DFT results

## amorphous Si56W44
DFT (r2SCAN) results
remark: a learned potential made the glass; this method failed its lab check
total thermal conductivity (600 K): 6.33 W/(m K)